DFT results

Task: estimate the DFT (PBEsol) result for C atoms dispersed at random in the lattice interstices of cobalt disilicide (CoSi₂) [Fm3̄m] (2.9 per 100 lattice sites, begun near sites of Co, with those atoms pushed between the sites instead).
Answer: energy change per interstitial atom on starting instead at the ML-potential-chosen site 0.26 eV and ΔE/interstitial, DFT-search starting site minus original starting site 0.19 eV

Q: What does r²SCAN on PBEsol geometries give for randomly placed interstitial C atoms in NiSi [Pnma] (3.1 per 100 lattice sites, begun on the site that a DFT search chose) (remark: the interstitials may not be on their most stable site)?
A: The energy change per interstitial atom on starting instead at the ML-potential-chosen site is 0.12 eV.